Calculated properties

When monoclinic TaNbSe₃ (space group P2₁/m) is calculated with r2SCAN+rVV10, the calculated energy band gap is 0.00 eV.